Crystal & Symmetry & Functional & Wavenumber of the lowest-lying optical phonon at the Brillouin zone centre (negative if imaginary) [cm-1] \\
\hline
VCuZn$_6$ & P4/mmm, No. 123 & HSE06 hybrid DFT & 93.62 \\